First-principles data

Formula & Space group & Case & Theory & Remark & Result \\
\hline
ordered BaZr$_{0.75}$Ti$_{0.25}$O$_3$ & P4/mmm & n-type carriers & HSE06+SOC & - & Seebeck coefficient at 600 K (doping 1e+18 per cm³) -531 μV/K; Seebeck coefficient at 600 K (doping 1e+19 per cm³) -333 μV/K; Seebeck coefficient at 600 K (doping 1e+20 per cm³) -139 μV/K \\
TiPb$_3$O$_5$ & P2$_1$ & n-type carriers & HSE06+SOC & - & Seebeck coefficient at 600 K (doping 1e+18 per cm³) -685 μV/K; Seebeck coefficient at 600 K (doping 1e+19 per cm³) -487 μV/K; Seebeck coefficient at 600 K (doping 1e+20 per cm³) -290 μV/K; Seebeck coefficient at 600 K (doping 1e+21 per cm³) -102 μV/K \\
Hf$_3$CeO$_8$ & P1 & positive charge carriers (holes) & r2SCAN+SOC & - & Seebeck coefficient at 600 K (doping 1e+18 per cm³) 768 μV/K; Seebeck coefficient at 600 K (doping 1e+19 per cm³) 570 μV/K; Seebeck coefficient at 600 K (doping 1e+20 per cm³) 373 μV/K; Seebeck coefficient at 600 K (doping 1e+21 per cm³) 191 μV/K \\
In$_2$Ag$_2$SiSe$_6$ & Cc & positive charge carriers (holes) & r2SCAN+SOC & The undoped crystal's own electrons and holes change the coefficient by 10 μV/K or more up to 10¹⁸ per cm³ at 900 K, and the second set's often at heavier doping and lower temperature too. Those values hang on the gap, and on giving electrons and holes the same relaxation time. r2SCAN usually makes a gap too narrow. HSE06 gives these bands a gap of 1.41 eV & Seebeck coefficient at 600 K (doping 1e+18 per cm³) 641 μV/K; Seebeck coefficient at 600 K (doping 1e+19 per cm³) 445 μV/K; Seebeck coefficient at 600 K (doping 1e+20 per cm³) 258 μV/K; Seebeck coefficient at 600 K (doping 1e+21 per cm³) 117 μV/K \\